Q: What does DD-r2SCANH with spin-orbit coupling give for Na3YP6O18 (space group P312, trigonal)?
A: The excess of the least direct gap over the band gap by DD-r2SCANH is 0.19 eV.

Q: What does DD-r2SCANH with spin-orbit coupling give for Rb2LaClF4 (space group P4/mmm, tetragonal)?
A: The excess of the least direct gap over the band gap by DD-r2SCANH is 0.00 eV.

Q: What does DD-r2SCANH with spin-orbit coupling give for Ra2BaUO6 (space group Fm-3m, cubic)?
A: The excess of the least direct gap over the band gap by DD-r2SCANH is 0.03 eV.

Q: What does DD-r2SCANH with spin-orbit coupling give for Rb2PbO3 (space group Cmc2_1, orthorhombic)?
A: The excess of the least direct gap over the band gap by DD-r2SCANH is 0.01 eV.

Q: What does DD-r2SCANH with spin-orbit coupling give for orthorhombic Sb2O3 (space group Pccn, orthorhombic)?
A: The excess of the least direct gap over the band gap by DD-r2SCANH is 0.00 eV.

Q: What does DD-r2SCANH give for Sc(OH)3 (space group R-3, rhombohedral)?
A: The excess of the least direct gap over the band gap by DD-r2SCANH is 0.09 eV.

Q: What does DD-r2SCANH with spin-orbit coupling give for OsSi4As3P (space group P1, triclinic)?
A: The excess of the least direct gap over the band gap by DD-r2SCANH is 0.50 eV.

Q: What does DD-r2SCANH with spin-orbit coupling give for CuNbO3 (space group C2/m, monoclinic)?
A: The excess of the least direct gap over the band gap by DD-r2SCANH is 0.04 eV.

Q: What does DD-r2SCANH give for Si3O4F4 (space group P2_12_12_1, orthorhombic)?
A: The excess of the least direct gap over the band gap by DD-r2SCANH is 0.00 eV.

Task: estimate the DD-r2SCANH with spin-orbit coupling result for Cs2TlBiF6 (space group Fm-3m, cubic).
Answer: excess of the least direct gap over the band gap by DD-r2SCANH 0.00 eV

Task: estimate the DD-r2SCANH result for KHF2 (space group Cmc21).
Answer: excess of the least direct gap over the band gap by DD-r2SCANH 0.00 eV

Task: estimate the DD-r2SCANH result for BeCN2 (space group Pna2_1, orthorhombic).
Answer: excess of the least direct gap over the band gap by DD-r2SCANH 0.24 eV